| Formula | Symmetry | System | Functional | Remark | Result |
|---|---|---|---|---|---|
| reaction Al(CH3)2* → Al(CH3)* + CH3* on Al/Ni-terminated NiAl(110) precovered with 6.4 CH per nm² | - | cell cross-section 0.94 nm^2 | harmonic transition-state theory on RPBE//rev-vdW-DF2 | the layer has a lower arrangement that the search missed | log10 of the rate constant of the forward reaction in s⁻¹ at 200 °C 7.5; log10 of the rate constant of the forward reaction in s⁻¹ at 300 °C 8.4; log10 of the rate constant of the forward reaction in s⁻¹ at 400 °C 8.9 |
| *CH2CHNCH2 → *CH2CNCH2 + *H on NiSi2(111) (Si-terminated) | - | - | harmonic transition-state theory on r²SCAN+rVV10//rev-vdW-DF2 | the same calculation in rev-vdW-DF2 missed its lab check on barriers | log10 of the rate constant of the forward reaction in s⁻¹ at 200 °C -0.4; log10 of the rate constant of the forward reaction in s⁻¹ at 300 °C 2.1; log10 of the rate constant of the forward reaction in s⁻¹ at 400 °C 3.8; common logarithm of the rate constant of the back reaction in s⁻¹ per site, at 300 °C and unit coverages 6.0; log10 of the reactive uptake coefficient per gas-surface collision at T = 300 °C 0.0 |
| Si-N bond scission by aqueous HF in Si(NH2)3-NHSi(NH2)3 (a model cluster for Si3N4) | - | associative pathway, 3 additional explicit waters, etchant concentration 1 mol/L | r²SCAN-D4/SMD//B3LYP-D4 | this method missed its lab check | Gibbs energy change ΔG for forming the prereaction complex from the separated reactants at 25 °C -22.6 kJ/mol; G(TS1) − G(separated reactants) for Si–F formation at 25 °C 10.9 kJ/mol; Gibbs energy change from the separated reactants to the first intermediate (adduct) at 25 °C -54.4 kJ/mol; Gibbs free energy change from the separated reactants to the second intermediate, an adduct, at 25 °C -18.0 kJ/mol; free energy of the third activated complex (H transfer) relative to the sum of the individual reactant free energies at 25 °C -8.1 kJ/mol; Gibbs free energy of the third intermediate (adduct) relative to the separated reactants at 25 °C -30.1 kJ/mol |
| gaseous MnO3⁻ | - | singlet, anion of: manganese trioxide | ωB97X-D3(BJ) | - | Hirshfeld charge q(Mn) 0.24 e; Hirshfeld charge on each O atom -0.41 e |
| aqueous species B(C2O4)(OH)2⁻ | - | tetrahedral, singlet, ligand bound by 2 carboxyl O; ligand, in any protonation state: oxalate | ωB97M-V/SMD//B3LYP-D4 with 12 explicit outer waters | - | Σq_IAO(outer H2O) -0.15 e |
| low-density amorphous InGaZnO4 (5.53 g/cm³) | - | Ga atom (neighbours O at 1.84, 1.85, 1.85 and 1.86 Å; nearest metal Zn at 3.11 Å; 4.58 Å from the defect) at an O vacancy (charge +1; the missing O was bonded to 2 In, 1 Ga and 1 Zn; nearest metals Ga at 1.7 Å, Zn at 2.0 Å, In at 2.5 Å, In at 2.9 Å and Ga at 3.2 Å) | r²SCAN | a learned potential made the glass; this form is never the stable one in HSE06 | s-projected atomic spin population (PAW sphere) 0.006 electrons; p spin population ρ_p inside the atom's PAW sphere 0.007 electrons; local d spin magnetization in the PAW sphere 0.001 electrons |
| RhAl | Pm-3m | free-standing 1.16 nm diameter [100] nanowire, 24 atoms per repeat, as Al12Rh12 | PBEsol on rescaled r²SCAN geometries | not checked against measurements | excess energy with respect to bulk at 0 K 0.691 eV atom⁻¹; surface excess energy based on nominal area at 0 K 2.45 J m-2 |
| wurtzite AlN | P63mc, #186 | interstitial hydrogen atom next to a scandium atom occupying an aluminum lattice site, charge -1, Cs symmetry, local vibrational mode: the highest of 3, mainly a stretch of Sc-H | HSE06 at r²SCAN's lattice | - | ω_harm 1769 cm⁻¹ |
| hydrogenated amorphous silicon, with 10% H (modelled as H12Si108) | - | reaction Si-Si + HF → Si-F + H-Si of one molecule with one Si-Si bond, at one 2.43 Å bond picked for a low product, with the attacked Si bonded to 4 Si, and the leaving Si to 4 Si at angles of 62°, 91° and 119° to the bond | PBE0-D3(BJ) on r²SCAN+rVV10 geometries | barely checked against measurements; a learned potential made the glass; other bonds change too; probably about 0.2 eV too low, to judge by coupled cluster on molecules; the highest of 2 saddles | activation barrier ΔE‡ referenced to the molecule's most stable precursor state at the bond 0.37 eV |
| monoclinic HfO2 | P21/c | Au on Hf's site, in its lowest form at each charge | HSE | the supercell may bias an open shell's anisotropy; not checked against measurements | ∂E^f/∂ε_biax, (001) plane, tensile ε > 0, q = +2, E_F = VBM 90 meV/%; linear coefficient of E_f(ε) for uniaxial stress in the [100] direction, ε > 0 in tension, charge state +2, ε_F at the VBM 65 meV/% |
| the reaction Ta((CH3)3CN)(N(CH3)2)2* → Ta(N(CH3)2)2* + (CH3)3CN* on Si-terminated TaSi2(10-12) | - | - | harmonic transition-state theory on RPBE//rev-vdW-DF2 | - | log10 of the rate constant of the forward reaction in s⁻¹ at 200 °C 0.1; log10 of the rate constant of the forward reaction in s⁻¹ at 300 °C 2.3; log10 of the rate constant of the forward reaction in s⁻¹ at 400 °C 3.9; common logarithm of the rate constant of the back reaction in s⁻¹ per site, at 300 °C and unit coverages -2.5 |
| α-cristobalite SiO2(101) with single silanols (one OH per surface Si) at 4.9 per nm² | - | reaction O-SiH2(NEt2)* + N2O → O-SiH(NEt2)(OH)* + N2 (oxidant's insertion; following O-H* + SiH2(NEt2)2 → O-SiH2(NEt2)* + HNEt2; the grafted Si is bonded to one O of the surface), periodic surface cell, 1.63 nm² | transition-state theory on r²SCAN+rVV10 | not checked against measurements | log10(k/s⁻¹) from the adsorbed state at 300 °C -5.0; log10(k/s⁻¹) from the adsorbed state at 400 °C -2.5 |
| the reaction Al(N(CH3)2)2F* → Al(N(CH3)2)2* + F* on Al-terminated Al3Ta(110) | - | - | harmonic transition-state theory on optB88-vdW//rev-vdW-DF2 | the same calculation in rev-vdW-DF2 missed its lab check on barriers | log10 of the rate constant of the forward reaction in s⁻¹ at 200 °C 4.9; log10 of the rate constant of the forward reaction in s⁻¹ at 300 °C 6.4; log10 of the rate constant of the forward reaction in s⁻¹ at 400 °C 7.5; common logarithm of the rate constant of the back reaction in s⁻¹ per site, at 300 °C and unit coverages 12.4; log10 of the reactive uptake coefficient per gas-surface collision at T = 300 °C 0.0 |
| interface between SiO2 and Si(001) | - | Si dangling bond (backed by three Si, a centre of the Pb family) near the interface, 0.9 Å into the Si from interface 1, total charge +1, reaction: Si-H + H in a bond of the channel → bare Si + H2 | HSE | one path at one site in one model; the H2 is bound to the site; may include a change elsewhere in the stack; this method missed its lab check | ΔE‡ (forward) 1.29 eV; reverse barrier 0.45 eV; reaction energy, ΔE 0.84 eV |
| CHCCHCO adsorbed on Si-terminated CoSi2(111) | - | - | RPBE//rev-vdW-DF2 | the same calculation in rev-vdW-DF2 missed its lab check on binding energies | harmonic-oscillator adsorption free energy at 10 Pa, 200 °C -0.27 eV; harmonic-oscillator adsorption free energy at 10 Pa, 300 °C 0.06 eV; harmonic-oscillator adsorption free energy at 10 Pa, 400 °C 0.39 eV |
| clean Mo(110) | - | MoO2Cl2 adsorbed on a full inhibitor layer of aniline (bound by aniline → C6H6N* + ½ H2; 2.6 per nm²), less one molecule per cell,, simulation cell cross-section 1.54 nm² | r²SCAN+rVV10 | - | smallest adsorbate–substrate Mo–Mo separation 2.38 angstrom; closest O···Mo contact, O of the molecule to Mo of the surface 2.07 angstrom; precursor Mo height above the top non-hydrogen atom of the undisturbed layer -0.3 angstrom; net QTAIM (Bader) charge of the adsorbed species -2.29 e |